Calculated properties

| compound | symmetry | method | result |
|---|---|---|---|
| In₄Sn | C2/m | DFT (r2SCAN) | mean Bader basin volume (In) 26.1 Å³; mean Bader basin volume (Sn) 29.0 Å³ |
| Cu₈As₂P | Immm | DFT (r2SCAN) | mean Bader basin volume (Cu) 11.6 Å³; mean Bader basin volume (As) 18.7 Å³; mean Bader basin volume (P) 15.3 Å³ |
| Sc₆IrP₂ | P6̄2m | DFT (r2SCAN) | mean Bader basin volume (Sc) 12.6 Å³; mean Bader basin volume (Ir) 38.1 Å³; mean Bader basin volume (P) 30.2 Å³ |
| Cu₂Au₆Zn | C2/m | DFT (r2SCAN) | mean Bader basin volume (Cu) 11.4 Å³; mean Bader basin volume (Au) 18.1 Å³; mean Bader basin volume (Zn) 11.1 Å³ |
| Rb2MgGeBr6 | Fm-3m | r²SCAN+rVV10 | mean Bader basin volume (Rb) 30.4 Å³; mean Bader basin volume (Mg) 5.9 Å³; mean Bader basin volume (Ge) 16.4 Å³; mean Bader basin volume (Br) 38.4 Å³ |
| Sr₄ScV₃O₁₂ | I4/mmm | r²SCAN+U | mean Bader basin volume (Sr) 15.5 Å³; mean Bader basin volume (Sc) 7.7 Å³; mean Bader basin volume (V) 6.5 Å³; mean Bader basin volume (O) 12.3 Å³ |
| SrMnCl₅ | C2/c | r²SCAN+U+rVV10 | mean Bader basin volume (Sr) 19.4 Å³; mean Bader basin volume (Mn) 9.6 Å³; mean Bader basin volume (Cl) 30.3 Å³ |
| Bi₄Po₂O₉Br₂ | P4mm | r²SCAN+rVV10 | mean Bader basin volume (Bi) 18.1 Å³; mean Bader basin volume (Po) 18.5 Å³; mean Bader basin volume (O) 12.6 Å³; mean Bader basin volume (Br) 33.4 Å³ |
| Co13Ni16 | I-43m | DFT (r2SCAN) | mean Bader basin volume (Co) 10.5 Å³; mean Bader basin volume (Ni) 11.1 Å³ |
| FrCr₅Se₈ | C2/m | DFT (r2SCAN) | mean Bader basin volume (Fr) 37.3 Å³; mean Bader basin volume (Cr) 10.8 Å³; mean Bader basin volume (Se) 28.2 Å³ |
| ScSe₂ | C2/m | DFT (r2SCAN) | mean Bader basin volume (Sc) 11.2 Å³; mean Bader basin volume (Se) 29.1 Å³ |
| NiI₂F₂ | Cmmm | r²SCAN+U+rVV10 | mean Bader basin volume (Ni) 10.4 Å³; mean Bader basin volume (I) 30.6 Å³; mean Bader basin volume (F) 13.2 Å³ |
| BaBeH4 | P42/nmc | DFT (r2SCAN) | mean Bader basin volume (Ba) 26.6 Å³; mean Bader basin volume (Be) 2.2 Å³; mean Bader basin volume (H) 12.1 Å³ |
| Ca₃MgAl | Cmcm | DFT (r2SCAN) | mean Bader basin volume (Ca) 19.0 Å³; mean Bader basin volume (Mg) 42.6 Å³; mean Bader basin volume (Al) 54.8 Å³ |
| Y₂Rh₂Sn | C2/c | DFT (r2SCAN) | mean Bader basin volume (Y) 16.0 Å³; mean Bader basin volume (Rh) 24.6 Å³; mean Bader basin volume (Sn) 25.4 Å³ |
| Cu₄Au₅Ga₂ | C2/m | DFT (r2SCAN) | mean Bader basin volume (Cu) 11.6 Å³; mean Bader basin volume (Au) 18.6 Å³; mean Bader basin volume (Ga) 12.9 Å³ |